Q: What does r2SCAN give for Nb6SiC2N3 in Amm2, #38 (+0.8% uniaxial strain along [001])?
A: The largest C–ligand distance in the first coordination shell is 2.292 Å and the mean strain normal to the load axis is -0.190 %.

Q: What does HSE06@PBE give for InGa3Se3S in P3m1, #156 (at 4 GPa)?
A: The calculated bandgap energy is 1.34 eV.

Q: What does LDA give for ordered Ge0.375Si0.625 in P3m1, #156 (-3% biaxial strain in the (0001) plane, other dimensions held)?
A: The elastic strain energy is 28.31 meV per atom and the mean biaxial stress (tension positive) is -7.926 GPa.

Task: estimate the GFN1-xTB (tight binding) result for In6PAs5 in P3m1 (remark: without LO-TO splitting).
Answer: highest phonon wavenumber at q = 0 (without LO–TO splitting) 335 cm⁻¹